Computed values

Within r2SCAN, the (101) surface of MnNiAs [#62] is found to have a γ_surf of 1.04 J/m^2. Within PBEsol, La3Sb2Te [Immm] is found to have a bulk modulus K of 59 GPa. Within HSE06, BaCaSn [#62] is found to have a calculated lowest direct bandgap of 0.66 eV. ZrSnO₄ [#65] was studied in PBEsol, where its atomic volume equals 12.5 Å³ per atom.